Calculated properties

| crystal | space group | theory | result |
|---|---|---|---|
| CoRu7 | P-6m2 | r2SCAN | crystal density 12.07 g/cm^3; decomposition energy (negative if stable) 77 meV atom⁻¹; E_coh 6.02 eV/atom; density of states at the Fermi energy 0.98 per eV per atom |
| double perovskite LiNd2OsO6 | - | HSE06 | crystal density 7.97 g/cm^3; decomposition energy (negative if stable) -34 meV atom⁻¹ |